Computed values

According to DFT (PBEsol), L12 Al₃Lu (Pm-3m) (+1% equibiaxial strain in (001)) has a density of states within about 0.2 eV of the Fermi level of 0.350 states/eV per atom, an energy relative to the unstrained cell of 1.824 meV/atom and a mean in-plane stress, positive in tension of 1.749 GPa.
At the DFT (PBEsol) level, wurtzite magnesium telluride (+2% equibiaxial strain in (11-20)) shows a lattice constant a of 4.608 Å, a lattice constant c of 7.563 Å, a density of 3.703 g/cm³, a mean distance to the nearest neighbour of 2.800 Å, a shortest distance from Mg to its first shell of neighbours of 2.800 Å and a longest distance from Mg to its first shell of neighbours of 2.821 Å. Measurements on unstrained MgTe (wurtzite, P63mc) find a = 4.529 Å and a density of 3.86 g/cm³ (calculated (X-ray) density).
At the EAM (force field) level, PdPtCo (P3m1) shows a lowest optical phonon at the zone centre (negative if imaginary) of 75.40 cm⁻¹.
At the DFT (PBE) level, TaVO5 (Cm) (+4.5% uniaxial strain along [100], other dimensions held) shows a hole mass (harmonic mean over directions) of 2.684 m_e.
According to rev-vdW-DF2, ZnMg₃Se₄ (R-3m) has a hole mass (harmonic mean over directions) of 0.578 m_e.
According to DFT (r2SCAN), AlIn₂YO₆ (R3) (uniaxially strained by -0.8% along [0001]) has a volume of 12.0 Å³ per atom.
At the PBE+D3(BJ) level, CuC₂N₂Te₂ (C2/m) shows a mean distance from the Te site to its first shell of neighbours of 2.029 Å.
According to DFT (LDA), Ba2CaTeO6 (I4/m) has a computed smallest direct gap of 2.685 eV.
At the MACE-MPA-0 (machine-learned potential) level, Cr₄AlAuS₈ (F-43m) shows a bulk modulus of 89 GPa.
According to PET-OMat-S (machine-learned potential), ruthenium ditelluride (RuTe₂) (Pa-3) has a longitudinal speed of sound in a polycrystal of 4.919 km/s, a transverse speed of sound in a polycrystal of 2.926 km/s and an elastic Debye temperature of 342.2 K.
According to PBE+D3(BJ), CdSnS₂ (Cm) has a lowest optical phonon at the zone centre (negative if imaginary) of 34.77 cm⁻¹.
According to MACE-MPA-0+D3(BJ) (machine-learned potential), ZnCdMgS₃ (P3m1) has a bulk modulus of 63 GPa.
At the SevenNet-0 (machine-learned potential) level, TaRhCu2 (P4/mmm) shows an energy of formation of -0.08 eV per atom.
According to DFT (PBEsol), Cd₂SSe (P3m1) (+1% equibiaxial strain in (0001)) has a mean electron mass of 0.07 electron masses.
According to optB88-vdW, molybdenum monoarsenide (MoAs) (P6₃/mmc) has a density of states within about 0.2 eV of the Fermi level of 0.537 states/eV per atom and a mean Fermi velocity of 4.977 10⁵ m/s.
According to DFT (PBE), ZnFeSb₄ (P2₁/c) has a largest spin moment on one atom of 2.750 μB.
At the GW (G0W0@PBE) level, TiZrHf₂O₈ (P-4m2) shows a computed smallest direct gap of 4.390 eV.
At the HSEsol level, vanadium oxytrifluoride (VOF₃) (P-42₁m) shows a computed smallest direct gap of 5.135 eV.
According to DFT (PBEsol), TeGeO₄ (Cmmm) has a mean electron mass of 0.86 electron masses.
At the PBE+D3(BJ) level, Zn₇MgO₈ (Cm) (uniaxially strained by +3% along [100]) shows a hole mass (harmonic mean over directions) of 0.585 m_e, an energy relative to the unstrained cell of 4.078 meV/atom and a uniaxial stress, positive in tension of 3.813 GPa.
According to DFT (PBEsol), Sn₃SiO₈ (Pmm2) has a volume of 11.1 Å³ per atom.
At the DFT (PBE) level, MoHfLi₂O₆ (R3) (uniaxially strained by -1.5% along [0001]) shows a computed smallest direct gap of 2.616 eV.
According to DFT (PBEsol), LaScO₃ (C2/c) has a mean distance from the La site to its 4 nearest neighbours of 2.431 Å.
According to rSCAN, hafnium titanate (HfTiO₄) (Pmmm) (uniaxially strained by +0.75% along [010]) has a hole mass (harmonic mean over directions) of 2.217 m_e, an energy relative to the unstrained cell of 0.756 meV/atom and a uniaxial stress, positive in tension of 3.156 GPa.
At the GFN1-xTB (tight binding) level, MoWS4 (C2/m) (-0.5% biaxial strain in the (100) plane) shows a hole mass (harmonic mean over directions) of 1.100 m_e.
According to SevenNet-0 (machine-learned potential), Ag2ZnPbS4 (I-42m) has a lowest optical phonon at the zone centre (negative if imaginary) of 39.86 cm⁻¹.
At the rev-vdW-DF2 level, PbSiPSb (R3m) shows a hole mass (harmonic mean over directions) of 0.324 m_e.
According to DFT (LDA), WSSe (R3m) has a shear modulus (Hill average) of 49.45 GPa, a Young's modulus (Hill average) of 118.6 GPa, an elastic constant C11 of 237.7 GPa, an elastic constant C12 of 50.48 GPa and an elastic constant C13 of 20.46 GPa.
According to PET-OMAD-S (machine-learned potential), Nb₃TaC₂N₂ (Pmm2) (+0.5% equibiaxial strain in (001)) has an energy relative to the unstrained cell of 1.060 meV/atom and a mean in-plane stress, positive in tension of 3.085 GPa.
At the DFT (PBEsol) level, AlInN₂ (I-42d) (+2.4% equibiaxial strain in (001)) shows a strain normal to the (001) plane of -3.124 %.
At the DFT (PBE) level, In₂CdSiO₆ (P4/mmm) (P = 4 GPa) shows a change in volume of -2.844 %.
According to WC, Na₆SiTe (P-6m2) (remark: doubtful: it includes the strain energy of another functional's geometry) has an energy of formation of -0.26 eV per atom.